First-principles data

Within PET-OMAD-S (machine-learned potential), orthorhombic LiCuB2C2 (Imm2) is found to have a ΔHf of -0.08 eV atom⁻¹.